Task: estimate the GGA-PBEsol result for InH<sub>3</sub>O<sub>3</sub> (P6<sub>3</sub>/m).
Answer: static dielectric constant κ 6.6

Q: What does MACE-MPA-0 (machine-learned potential) give for a neutral N vacancy in LiSr2CoN2 (P42/mnm) (24-atom cell, from the pure elements)?
A: The defect formation enthalpy ΔH<sub>f</sub> is 2.53 eV.